- Ir2GeB2 (I4/mmm): DFT (r2SCAN) E_form -0.11 eV/atom